InAlGa2O6 (R3) (+2% uniaxial strain along [1-100]) was studied in PBE0@PBE, where its computed lowest direct band-gap energy E_dir equals 4.748 eV.

Within DFT (PBEsol), Pb5SeTe4 (I4/mmm) is found to have a computed lowest direct band-gap energy E_dir of 0.518 eV.

ZnB2ZrO6 (No. 148) was studied in DFT (PBEsol), where its computed lowest direct band-gap energy E_dir equals 3.986 eV.

Experiment gives MgTe (P63mc) a band gap of 3.49 eV (β, wurtzite, direct). Within PBE0@PBE, wurtzite magnesium telluride (No. 186) is found to have a computed lowest direct band-gap energy E_dir of 3.819 eV.